First-principles data

compound; symmetry; system; method; remark; result
θ-TaN; P-6m2; Rh substituting for Ta, 1 in 18; DFT-HSE06; -; substitution energy 3.9 eV
ordered Hf0.5Ti0.5N; C2/m, No. 12; (100) surface plane, d_slab = 13.9 Å; DFT-r2SCAN; -; work function 3.5 eV
Al2CuNb; P4/mmm, No. 123; palladium on the copper site, 1 out of 8; HISS; -; density of states within about 0.4 eV of the Fermi level 0.218 states/eV per atom
IrRuCaSi2; I-4m2, No. 119; -; rev-vdW-DF2; doubtful: it includes the strain energy of another functional's geometry; formation energy -0.8 eV per atom
YLiPo2; R-3m, No. 166; neutral vacancy on the lithium sublattice, 28-atom cell, μi = μi(pure element); DFT-HSE06; doubtful: it includes the strain energy of another functional's geometry; formation energy 2.2 eV
Ga2IrZr; Cmcm, No. 63; (110) surface plane, d_slab = 7.7 Å; DFT-HSE06; doubtful: it includes the strain energy of another functional's geometry; surface energy 2.1 J/m²
SnPtY; P31m, No. 157; -; DFT (LDA); -; density of states within about 0.4 eV of the Fermi level 0.371 states/eV per atom
V3HfC4; R-3m, No. 166; neutral antisite hafnium on the vanadium sublattice (site 2 of 2), 32-atom cell, μi = μi(pure element); DFT-HSE06; doubtful: it includes the strain energy of another functional's geometry; formation energy -0.6 eV
moissanite-6H (SiC); -; rhenium on the silicon site (site 2 of 3), 1 out of 24; DFT-r2SCAN; -; "lattice constant a 3.091 Å; lattice constant c 15.20 Å; mean distance from the doped site to its 4 nearest neighbours 1.988 Å; change in volume per atom 1.406 %"
Pd4Si; -; (101) film, approximately 9 Å thick; DFT-HSE06; -; density of states within about 0.2 eV of the Fermi level 0.291 states/eV per atom
ordered Mg0.25Hg0.75Se; I-42m, No. 121; indium on the mercury site (site 1 of 2), 1 out of 12; LAK; doubtful: it includes the strain energy of another functional's geometry; substitution energy -1.1 eV
AlBAs2; P1, No. 1; germanium on the arsenic site (site 6 of 6), 1 out of 24; DFT-HSE06; -; "theoretical widest gap near the Fermi level 1.082 eV; theoretical gap between filled and empty levels 0.000 eV"
La5Ga2Sn; I4/mcm; neutral Ga-on-La antisite (14-fold site), 32-atom cell; MS0; -; density of states within about 0.4 eV of the Fermi level 0.992 states/eV per atom
PtSn2HfSe8; -; gallium on the tin site (site 2 of 2) in a sheet, 1 out of 6; DFT-r2SCAN; -; "lattice constant a 3.734 Å; lattice constant b 13.01 Å; height between the outermost atoms 3.535 Å; mean distance from the doped site to its 6 nearest neighbours 2.688 Å; change in area per atom -0.554 %"
BiZnTi; I4/mmm, No. 139; -; r2SCAN+SOC; doubtful: it includes the strain energy of another functional's geometry; formation energy -0.2 eV per atom
Au4Si; I-42m, No. 121; (110) surface plane, d_slab = 12.0 Å; DFT-HSE06; -; density of states within about 0.2 eV of the Fermi level 0.096 states/eV per atom